Computed values

When O on P's site next to Te on P's site in zinc-blende GaP (F-43m) (charge +1, spin 1/2, about C1 symmetry) is calculated with PBEsol on HSE06 geometries (remark: this charge is never the stable one), the net spin magnetization summed over all Ga sites is 0.57 electrons, the net spin magnetization summed over all O sites is 0.10 electrons, the net spin magnetization summed over all P sites is 0.32 electrons and the net spin magnetization summed over all Te sites is 0.01 electrons.
When an O vacancy (1.9 Å into the amorphous Ta2O5 from the electrode's outer plane; nearest its centre are O at 1.8 Å, Ti at 2.2 Å and Ta at 2.4 Å) in a stack of amorphous Ta2O5 capacitor with TiN(001) electrodes and 5.2 excess O atoms per nm² is calculated with PBEsol on r2SCAN geometries (remark: atoms' shifts narrowly missed their lab check; one small model of the interface; a lower structure may be missing), the defect-induced chemical shift of the oxygen 1s binding energy (initial state, one atom, higher-valued of 2 environments at 3.0 Å from the defect centre) is 0.20 eV, the change in initial-state O 1s binding energy caused by the defect at one atom 3.1 Å from its centre is 0.03 eV, the change in initial-state N 1s binding energy caused by the defect at one atom 3.1 Å from its centre is 0.17 eV, the change in initial-state Ti 2p binding energy caused by the defect at one atom 3.2 Å from its centre is 0.00 eV, the change in initial-state Ti 2p binding energy caused by the defect at one atom 3.3 Å from its centre is 0.03 eV and the change in initial-state O 1s binding energy caused by the defect at one atom 3.3 Å from its centre is 0.02 eV.
When F2 adsorbed at a hydroxylated wurtzite ZnO(0001) surface bearing 5.6 OH in bridging sites per nm² (coverage 0.92 per nm², reacted: split into 2 × F (on Zn), 1 F-F bond opened) is calculated with r2SCAN+rVV10 (remark: a self-trapped state could be lower; the gap nearly closes, so it's sensitive to the cell and method; the slab has an unscreened polarization field), the E_c^nl contribution to E_ads is -0.14 eV.
We ran RPBE//rev-vdW-DF2 on the reaction Ir(C2H4)2(acac)* → Ir(C2H4)(acac)* + C2H4* on Ir(211) precovered with 7.7 CO per nm² (1.82 nm² cell, acac: acetylacetonate) (remark: DFT didn't follow the whole path) and found that its apparent activation barrier, referenced to the gas-phase reactant is 4.60 eV.
We ran DD-PBE0 on HSE06 geometries on a defect pair of Ge substituting for Al and Ge substituting for Al in corundum (Al2O3) (charge +1, spin 1/2, about C3 symmetry, nucleus: Ge with 6 O at 1.87 to 1.94 Å, part of the defect, 2.84 Å from the atom with the most spin) (remark: this charge is never the stable one; the isotropic part lacks core polarization) and found that its ⁷³Ge Fermi contact hyperfine interaction is 0.12 MHz and its ⁷³Ge anisotropic hf coupling A_aniso (A∥ = A_iso + 2A_aniso) is -0.13 MHz.
We ran DD-r2SCAN on a defect pair of vanadium substituting for Si and As substituting for Si in 4H-SiC (on a hexagonal Si lattice site and a quasi-cubic Si lattice site, respectively, total spin moment 1 μB in the +1 charge state and 2 μB in the 0 charge state) and found that its offset ΔQ of the potential energy curve minima for charge states +1 and 0 is 0.65 amu^½ Å and its maximum displacement of any atom between the q = +1 and q = 0 geometries is 0.07 Å.
We ran r²SCAN on S substituting for Si at the coincidence interface of Si-terminated NiSi2(111) with Ta-terminated WC-type TaN(0001) (one solute atom per 0.88 nm², matched at 7:12 surface cells, rotated by 10.9°, TaN strained by -1% and -1%) (remark: this method missed its lab check; an idealized interface, with no sites tried inside the TaN; the host has moments that may be an artifact; the conductor would break within itself first) and found that its Rice-Wang change in work of separation per solute atom, solute on the NiSi2 fracture surface (negative if embrittling) is -0.22 eV and its areal change in work of separation caused by the solute (negative if embrittling), solute on the NiSi2 fracture surface is -0.04 J/m^2.
We ran HSE06-D3(BJ) on the band of the O-H stretch of hydrogen-bonded OH bonded to two Hf (4 modes per cell) on hydroxylated monoclinic HfO2(001), with 7.6 bridging OH per nm² (1.1 nm² cell) and found that its ⟨d⟩ of the stretching bonds is 0.974 Å.
When interstitial O near the interface of HfO2 on Si(001) (0.6 Å into the Si from interface 2, the lower (001) face of Si against HfO2, bonded to 2 Si at charge 0, bonded to 1 Hf + 1 Si at charge -2, Fermi level at the VBM of Si, against O2 molecules) is calculated with HISS (remark: one site in one model; not checked against measurements), the defect formation energy in charge state 0 is -4.20 eV.
We ran r2SCAN + T-matrix and Boltzmann transport on Cl on a lattice site in diamond cubic Si (q = +2, S = 1/2, n_def = 1 × 10²⁰ cm⁻³, no scattering by free electrons or holes) (remark: this method missed its lab check on dopants that give free carriers; leaves out scattering by the defect's spin or reorientation; rough, as an atom is too loosely held to be harmonic; its structure depends on the supercell's size) and found that its ⟨τ_ph-def⁻¹⟩ at 1 THz (mass difference only) is 0.0018 ns⁻¹, its ⟨τ_ph-def⁻¹⟩ at 1.5 THz (mass difference only) is 0.010 ns⁻¹, its ⟨τ_ph-def⁻¹⟩ at 2 THz (mass difference only) is 0.036 ns⁻¹, its ⟨τ_ph-def⁻¹⟩ at 3 THz (mass difference only) is 0.33 ns⁻¹, its ⟨τ_ph-def⁻¹⟩ at 4 THz (mass difference only) is 2.4 ns⁻¹ and its ⟨τ_ph-def⁻¹⟩ at 6 THz (mass difference only) is 3.1 ns⁻¹.
When Pt diffusing interstitially in hexagonal NbSi2 (P6_222) is calculated with PBEsol on r2SCAN geometries (remark: not checked against measurements), the energy barrier for migration parallel to [100] is 1.52 eV, the migration barrier in all three dimensions is 1.95 eV and the solution energy at the highest saddle point, relative to bulk Pt is 3.93 eV.
When an In atom (bonded to 7 O; to 6 O without the defect; 3.79 Å from the defect) at interstitial H (charge -1; as H on metal; nearest metals In at 1.9 Å, In at 1.9 Å, In at 2.8 Å, Ga at 3.0 Å and Ga at 3.1 Å) in a-In–Ga–Zn–O with cation ratio In:Ga:Zn = 2:3:1 is calculated with r²SCAN (remark: such values missed their lab check, which had only other elements; a learned potential made the glass; usually not the lowest form at this charge; includes a lasting rearrangement of the glass), the ¹¹⁵In NQCC (C_Q) is -94 MHz and the quadrupolar asymmetry is 0.14.
We ran PBEsol on HSE06 geometries on a Sb-vacancy complex in diamond-cubic Ge (at the measured lattice, charge 0, spin 1/2, about Cs symmetry, nucleus: Ge with 3 Ge at 2.45 Å and 1 Sb at 2.66 Å, 6.06 Å from the atom with the most spin) (remark: another electronic state than HSE06's) and found that its N↑ − N↓ in the atom's Voronoi cell is 0.006 electrons.
When the product complex (PC) for the abstraction WOF4(g) + SiH3(g) → WOF3(g) + SiH3F(g) (spin multiplicity 2) is calculated with ωB97X-D3(BJ), the entropy relative to the separated reactants at 298 K and 1 bar is -120.5 J/(mol K), the Σq_Hirshfeld (atoms of reactant 1) is -0.30 e and the N_α − N_β on the first reactant fragment is 0.99.
When the reaction Al* + 3 F* + 2 HCOOH(g) → Al vacancy + AlF(HCOO)2(g) + 2 HF(g) at a top Al atom (originally bonded to 5 F) on (11-20) facet of α-AlF3 (cell area 1.39 nm²) is calculated with rev-vdW-DF2//r2SCAN+rVV10 (remark: r2SCAN+rVV10 missed its lab check on which materials etch), the net reaction energy per atom removed is 3.44 eV.
We ran HSE06 on r2SCAN geometries on GaAs (F-43m) with Tl replacing 3.12% of the Ga atoms (6.9×10²⁰ cm⁻³) (periodic neutral impurities, r2SCAN lattice of the undoped host, spin-orbit coupling neglected) (remark: this method missed its lab check) and found that its theoretical doping-induced band gap change between the host-like band edges is -0.042 eV.
When the reaction Sc(acac)3* → Sc(acac)2* + acac* on Al/Sc-terminated Al3Sc(111) precovered with 4.9 CH3 per nm² (2.03 nm² cell, acac: acetylacetonate) is calculated with harmonic transition-state theory on RPBE//rev-vdW-DF2 (remark: DFT didn't follow the whole path; may be too fast, as any rise to the separated fragments isn't counted; the reactant is unbound in this method, so this means little), the log10 of the forward rate constant in s⁻¹ at 200 °C is 3.8, the log10 of the forward rate constant in s⁻¹ at 300 °C is 5.5 and the log10 of the forward rate constant in s⁻¹ at 400 °C is 6.6.
When a surface Ga atom (bonded to 3 O, and to Cl of the adsorbate; 0.1 Å below the adsorbate-free surface's top heavy atom; Ga-O 1.76 to 1.87 Å, Ga-adsorbate Cl 2.41 Å; one of 2 alike) beside reacted SiHCl3 (split into Cl2HSi (on Ga and O) and Cl (on Ga)) on bare (010) face of beta-Ga2O3 (coverage = 0.73/nm2) is calculated with HSE06 ΔSCF on r2SCAN+rVV10 geometries (remark: its lab check passed, but had no case like this; the surface is metastable, as it has a lower form; other products may be lower), the E_B(Ga 2p3/2) − E_B(substrate Ga 2p3/2) is 0.17 eV.
When polar o-ZrO2 with 6.25% of the cations replaced by Ho and 1.56% of the O sites left vacant as compensation (0 GPa, Zr30Ho2O63 quasirandom supercell, single configuration) is calculated with LDA (remark: not checked against measurements), the a is 5.221 Å, the unit-cell edge b is 5.031 Å and the c-axis length is 5.059 Å.
We ran PBEsol on HSE06 geometries on an O vacancy (charge +2; 2.6 Å into the amorphous Al2O3 from the interface; nearest its centre are O at 1.9 Å, Al at 2.0 Å and O at 2.3 Å) in a stack of bilayer of a-Al2O3 on top of a-SiO2 (remark: atoms' shifts narrowly missed their lab check; one small model of the interface) and found that its defect-induced chemical shift of the oxygen 1s binding energy (initial state, one atom, higher-valued of 2 environments at 3.2 Å from the defect centre) is 1.25 eV, its change in initial-state O 1s binding energy caused by the defect at one atom 3.3 Å from its centre is 0.97 eV, its initial-state Al 2p core-electron binding energy shift (ΔCEBE) induced by the defect on one atom lying 3.4 Å from its centre, the lower in value of 2 classes at that radius is 0.78 eV, its defect-induced chemical shift of the aluminum 2p binding energy (initial state, one atom, higher-valued of 2 environments at 3.4 Å from the defect centre) is 0.94 eV and its change in initial-state O 1s binding energy caused by the defect at one atom 3.4 Å from its centre is 0.65 eV.
We ran GGA-PBEsol on the band of the symmetric C-H stretch of CH3 bonded to C (3 modes per cell) at the reacting site after the step O-H* + Si(OEt)4 → O-Si(OEt)3* + EtOH on amorphous InGaZnO4 surface carrying 6.9 × 10¹⁴ OH/cm² (simulation cell of 1.2 nm²) (remark: not checked against measurements; one small patch, and a learned potential made the glass; the product may have lower forms) and found that its infrared band strength per cell for out-of-plane polarisation is 0.9 km/mol.
When the gas-phase protolysis SiBr(NH2)3 + NH3 → Si(NH2)4 + HBr is calculated with ωB97M-V//ωB97X-D3(BJ), the Eckart transmission coefficient for the highest-energy transition state at 100 °C is 1, the Eckart transmission coefficient for the highest-energy transition state at 200 °C is 1, the Eckart transmission coefficient for the highest-energy transition state at 300 °C is 1 and the Eckart transmission coefficient for the highest-energy transition state at 400 °C is 1.
We ran ωB97M-V/C-PCM//B3LYP-D4 on hydrolysis of the In–Sb bond in the InSb cluster model In(OH)2(H2O)-SbH2 by H2O in aqueous solution (3 extra explicit H2O, pure water, hydrolysis reaction) (remark: this method missed its lab check; the change with temperature is unreliable; B3LYP-D4 and ωB97M-V disagree, so the saddle may be misplaced; the metal has fewer neighbors than in many solids, so may react far more easily than its film; the metal may hold too few waters; ωB97M-V's barriers on metals are below measured ones) and found that its base-10 logarithm of the per-bond Eyring rate (s⁻¹) in neat water at 80 °C is -4.7 and its base-10 logarithm of the per-bond Eyring rate (s⁻¹) in neat water at 160 °C is -2.6.
When the band of the rock of CH3 bonded to C (the higher in wavenumber of 2 such; one mode per cell) at the reacting site after the step Pt(MeCp)Me3 → Pt(MeCp)Me2* + Me* on Ru(0001), with a quarter layer of O in hcp hollows (2×2) (1.0 nm² cell) is calculated with r2SCAN+rVV10 (remark: the product may have lower forms), the contribution of the assigned motion to the band is 71 %.